{"formula": "ordered Zr0.5Ti0.5PtSi", "sg": "Pmc2_1", "case": "(010) surface plane, 14.9 Å film", "xc": "LDA (VWN)", "density of states within about 0.2 eV of the Fermi level [states/eV per atom]": 0.597}
{"formula": "BaLaPd2P2 (barium lanthanum palladium phosphide)", "sg": "P-3m1", "case": "(11-20) surface plane, 10.5 Å film", "xc": "r2SCAN+SOC", "density of states within about 0.2 eV of the Fermi level [states/eV per atom]": 0.459}